When As4SiSnZn2 in I-4, No. 82 is calculated with DFT-HSE06, the average volume per atom is 23.5 Å³/atom.
We ran r2SCAN+rVV10 on HfN2Sc2 in Immm, No. 71 and found that its average volume per atom is 13.8 Å³/atom.